Calculated properties

Calculations on a Ga atom (bonded to 4 O at 1.82 to 1.93 Å) in a-InGaZnO (In:Ga:Zn = 4:1:1) (defect-free, melt-quenched sample 3) with LAK on r2SCAN geometries (remark: such values missed their lab check; a learned potential made the glass) yield a ⁷¹Ga C_Q of 20.6 MHz.
Calculations on a Ga atom (bonded to 4 O; 3.46 Å from the defect) at interstitial H (charge +1; as a hydroxyl; nearest metals In at 2.4 Å, Ga at 2.7 Å, In at 2.7 Å, In at 2.8 Å and In at 2.9 Å) in In-Ga-O in the amorphous phase (In:Ga at. ratio 3:1) with LAK on r2SCAN geometries (remark: such values missed their lab check; a learned potential made the glass) yield a ⁷¹Ga C_Q of 14.9 MHz.
Calculations on a Ga atom (bonded to 4 O at 1.85 to 1.88 Å) (the higher in coupling of 2 such) in amorphous Ga2O3 (defect-free, quenched sample 4) with HSE06 on r2SCAN geometries (remark: such values missed their lab check; a learned potential made the glass) yield a ⁷¹Ga C_Q of 36.0 MHz.
Calculations on a Ga atom (bonded to 5 O; 3.44 Å from the defect) at an O vacancy (charge 0; the missing O was bonded to 4 Ga; nearest metals Ga at 1.3 Å, Ga at 1.6 Å, Ga at 2.3 Å, Ga at 2.3 Å and Ga at 3.4 Å) in In-Ga-O in the amorphous phase (In:Ga at. ratio 1:5) with r2SCAN (remark: such values missed their lab check; a learned potential made the glass) yield a ⁷¹Ga C_Q of 12.6 MHz and an EFG asymmetry parameter η of 0.14.
Calculations on a Ga atom (bonded to 5 O at 1.86 to 2.11 Å) in InGaZnO4 (amorphous, quench rate = 270 K/ps) (defect-free, melt-quenched sample 5) with r2SCAN with semicore states (remark: such values missed their lab check; a learned potential made the glass) yield a ⁷¹Ga C_Q of 27.1 MHz.
Calculations on a Ga atom (bonded to 5 O; to 4 O without the defect; 2.45 Å from the defect) at interstitial H (charge -1; as a hydroxyl; nearest metals Ga at 2.4 Å, Ga at 2.5 Å, Ga at 2.5 Å, Ga at 2.8 Å and In at 2.9 Å) in In-Ga-O in the amorphous phase (In:Ga at. ratio 1:1) with r2SCAN (remark: such values missed their lab check; a learned potential made the glass; it may ionize in a larger cell; metals trap two of the electrons, and in HSE06 such forms are almost never as stable as charge +1; includes a lasting rearrangement of the glass) yield a ⁷¹Ga C_Q of -19.5 MHz and an EFG asymmetry parameter η of 0.51.
With r2SCAN with semicore states, we obtain for a Ga atom (bonded to 4 O at 1.79 to 1.94 Å) (the higher in coupling of 2 such) in Ga-Zn-O in the amorphous phase (Ga:Zn at. ratio 1:5) (defect-free, melt-quenched sample 2) (remark: such values missed their lab check; a learned potential made the glass; the sign means little, as η is near 1) a ⁷¹Ga C_Q of -21.5 MHz.
With HSE06 on r2SCAN geometries, we obtain for a Ga atom (bonded to 4 O; 3.55 Å from the defect) at an O vacancy holding two H (charge +2; as one H on metal and a hydroxyl; the missing O was bonded to 2 Ga and 1 Zn; nearest metals Ga at 1.8 Å, Ga at 1.9 Å, Zn at 2.1 Å, Ga at 2.5 Å and Ga at 3.7 Å) in amorphous In-Ga-Zn oxide (In:Ga:Zn = 2:1:1) (remark: such values missed their lab check; a learned potential made the glass) a ⁷¹Ga C_Q of 18.4 MHz.
Calculations on a Ga atom (bonded to 4 O at 1.81 to 1.92 Å) (the higher in coupling of 2 such) in amorphous In-Ga-Zn oxide (In:Ga:Zn = 4:2:3) (defect-free, quenched sample 4) with r2SCAN with semicore states (remark: such values missed their lab check; a learned potential made the glass) yield a ⁷¹Ga C_Q of 22.4 MHz.
Calculations on a Ga atom (bonded to 4 O; 3.16 Å from the defect) at interstitial H (charge +1; as a hydroxyl; nearest metals Ga at 2.4 Å, Zn at 2.5 Å, Ga at 3.2 Å, In at 3.3 Å and In at 3.6 Å) in amorphous In-Ga-Zn oxide (In:Ga:Zn = 1:1:2) with r2SCAN (remark: such values missed their lab check; a learned potential made the glass) yield a ⁷¹Ga C_Q of 21.5 MHz and an EFG asymmetry parameter η of 0.51.
With LAK on r2SCAN geometries, we obtain for a Ga atom (bonded to 4 O; 3.51 Å from the defect) at interstitial H (charge -1; as H on metal; nearest metals Ga at 1.6 Å, Zn at 1.8 Å, Ga at 2.9 Å, Ga at 3.2 Å and Zn at 3.2 Å) in Ga-Zn-O in the amorphous phase (Ga:Zn at. ratio 2:1) (remark: such values missed their lab check; a learned potential made the glass; usually not the lowest form at this charge; includes a lasting rearrangement of the glass) a ⁷¹Ga C_Q of 11.7 MHz.
Calculations on a Ga atom (bonded to 4 O; to 5 O without the defect; 3.95 Å from the defect) at an O vacancy holding one H (charge -1; as H on metal; the missing O was bonded to 2 In and 2 Ga; nearest metals Ga at 1.9 Å, Ga at 2.4 Å, In at 2.5 Å, In at 2.6 Å and In at 2.7 Å) in amorphous In-Ga oxide (In:Ga = 1:2) with r2SCAN (remark: such values missed their lab check; a learned potential made the glass; metals trap two of the electrons, and in HSE06 such forms are almost never as stable as charge +1) yield a ⁷¹Ga C_Q of -25.6 MHz and an EFG asymmetry parameter η of 0.20.
With HSE06 on r2SCAN geometries, we obtain for a Ga atom (bonded to 4 O; 3.03 Å from the defect) at an O vacancy holding one H (charge -1; as H on metal; the missing O was bonded to 1 In and 2 Ga; nearest metals Ga at 1.7 Å, In at 1.8 Å, Ga at 2.3 Å, Ga at 3.2 Å and Ga at 3.3 Å) in a-InGaZnO (In:Ga:Zn = 1:4:1) (remark: such values missed their lab check; a learned potential made the glass; metals trap two of the electrons, and in HSE06 such forms are almost never as stable as charge +1) a ⁷¹Ga C_Q of 18.7 MHz.
Calculations on a Ga atom (bonded to 4 O; 3.88 Å from the defect) at an O vacancy (charge 0; the missing O was bonded to 3 In; nearest metals In at 1.8 Å, In at 1.8 Å, In at 2.1 Å, Ga at 3.6 Å and Zn at 3.7 Å) in a-InGaZnO (In:Ga:Zn = 3:1:2) with r2SCAN (remark: such values missed their lab check; a learned potential made the glass) yield a ⁷¹Ga C_Q of -17.0 MHz and an EFG asymmetry parameter η of 0.09.
Calculations on a Ga atom (bonded to 4 O; 3.70 Å from the defect) at interstitial H (charge -1; as H on metal; nearest metals Zn at 1.7 Å, In at 1.8 Å, In at 2.4 Å, In at 3.1 Å and Zn at 3.6 Å) in a-InGaZnO (In:Ga:Zn = 2:1:2) with HSE06 on r2SCAN geometries (remark: such values missed their lab check; a learned potential made the glass; usually not the lowest form at this charge) yield a ⁷¹Ga C_Q of -13.6 MHz.
With r2SCAN with semicore states, we obtain for a Ga atom (bonded to 4 O at 1.81 to 1.87 Å) (the higher in coupling of 2 such) in amorphous In-Ga-Zn oxide (In:Ga:Zn = 1:1:4) (defect-free, quenched sample 3) (remark: such values missed their lab check; a learned potential made the glass) a ⁷¹Ga C_Q of -11.0 MHz.
Calculations on a Ga atom (bonded to 6 O; 3.84 Å from the defect) at an O vacancy (charge 0; the missing O was bonded to 3 Ga; nearest metals Ga at 1.6 Å, Ga at 1.6 Å, Ga at 2.3 Å, Ga at 3.3 Å and Ga at 3.7 Å) in Ga-Zn-O in the amorphous phase (Ga:Zn at. ratio 5:1) with LAK on r2SCAN geometries (remark: such values missed their lab check; a learned potential made the glass) yield a ⁷¹Ga C_Q of 10.5 MHz.
With r2SCAN with semicore states, we obtain for a Ga atom (bonded to 4 O at 1.83 to 1.88 Å) in a-InGaZnO (In:Ga:Zn = 3:1:1) (defect-free, melt-quenched sample 2) (remark: such values missed their lab check; a learned potential made the glass) a ⁷¹Ga C_Q of 22.4 MHz.
Calculations on a Ga atom (bonded to 4 O at 1.83 to 1.86 Å) in a-InGaZnO (In:Ga:Zn = 2:2:1) (defect-free, melt-quenched sample 2) with r2SCAN with semicore states (remark: such values missed their lab check; a learned potential made the glass; the sign means little, as η is near 1) yield a ⁷¹Ga C_Q of 15.5 MHz.
Calculations on a Ga atom (bonded to 5 O; 3.00 Å from the defect) at interstitial H (charge -1; as a hydroxyl; nearest metals Zn at 2.4 Å, Ga at 2.5 Å, In at 2.7 Å, In at 2.7 Å and In at 2.7 Å) in amorphous In-Ga-Zn oxide (In:Ga:Zn = 2:1:3) with LAK on r2SCAN geometries (remark: such values missed their lab check; a learned potential made the glass; metals trap two of the electrons, and in HSE06 such forms are almost never as stable as charge +1; includes a lasting rearrangement of the glass) yield a ⁷¹Ga C_Q of -15.5 MHz.
Calculations on a Ga atom (bonded to 4 O; 3.48 Å from the defect) at interstitial H (charge +1; as a hydroxyl; nearest metals Ga at 2.3 Å, Zn at 2.4 Å, Zn at 2.7 Å, Zn at 2.7 Å and Ga at 3.2 Å) in amorphous In-Ga-Zn oxide (In:Ga:Zn = 1:3:2) with LAK on r2SCAN geometries (remark: such values missed their lab check; a learned potential made the glass; the sign means little, as η is near 1) yield a ⁷¹Ga C_Q of -20.5 MHz.